First-principles data

When a statistically disordered mixed crystal of CoAl$_{1-x}$Zr$_x$ (x = 0.5) (Pm-3m) is calculated with DFT-r2SCAN, the mean nearest neighbour distances (Co–Al) is 2.60 Å and the mean nearest neighbour distances (Co–Zr) is 2.66 Å.
When a (110)-oriented surface of orthorhombic Hg$_2$BeTe$_3$ (Cmc2$_1$) (Te termination above HgBeTe, from the bulk band edges) is calculated with r2SCAN+rVV10, the electron affinity is 4.3 eV.
We ran r2SCAN with HSE06 band edges on a Cr substitutional on Zn (CrZn) in defect chalcopyrite zinc thiogallate and found that its emission width at 300 K (electron capture at charge +1) is 0.36 eV.
When the (100) surface of Y11Ni4In9 (Cmmm) (ending in 2 In (out of Ni2In2) over half a plane of Y, Y, 2 Ni (out of Ni2In2) and 2 In) is calculated with DFT-r2SCAN, the work function is 3.8 eV.
We ran DFT-r2SCAN on a (001)-oriented surface of monoclinic Be$_2$Ge$_2$AsP$_3$ (C2) (a half-occupied layer of As termination above Be) and found that its mean surface energy is 1.17 J/m², its empty surface states below conduction bottom is 0.43 eV and its mean tensile surface stress averaged over directions is 2.9 N/m.
When a Sr substitutional on Cs (SrCs) in rhombohedral CsMgH$_3$ (R-3m) (crystallographic site 6c, frac. coords. [0, 0, 0.21]) is calculated with r2SCAN with HSE06 band edges (remark: further charges may be stable), the unpaired electrons (charge +1) is 0.00 and the unpaired electrons (charge 0) is 1.
We ran r2SCAN+rVV10 with HSE06 band edges on the Se vacancy (VSe) in monoclinic Cd$_3$Se$_2$S (Cc) (Wyckoff position 4a at (0.38, 0.08, 0.13), chemical potentials most favourable to the defect) and found that its formation energy with Fermi level in mid gap is 1.22 eV.
We ran DFT-r2SCAN on a (01-12)-oriented surface of rhombohedral Al$_6$Ge$_5$ (R-3c) (Al termination above Ge) and found that its filled surface states above valence top is 0.15 eV and its tensile surface stress averaged over directions is 0.6 N/m.
We ran r2SCAN+rVV10 on a (001)-oriented surface of monoclinic InSb$_3$S$_6$ (P2$_1$/m) (S termination above Sb and S) and found that its outer atoms move out from slab middle (S) is -0.03 Å.
When a (0001)-oriented surface of trigonal BaPtAsO$_6$ (P312) (a half-occupied layer of Ba termination above 3 O) is calculated with DFT-r2SCAN, the work function is 3.0 eV.
We ran DFT-HSE06 on the H interstitial ($\mathrm{H_{i}}$) in hexagonal silicon pyrophosphate (P6$_3$/m) and found that its transition level above valence band (+1/-1) is 4.73 eV and its transition level below conduction band (+1/-1) is 3.45 eV.
When a (1 1 0) slab of Ag₂MnAlSe₄ (#82) (outermost layer a half-occupied layer of Se, subsurface AgAl) is calculated with r2SCAN+rVV10, the work function is 5.7 eV.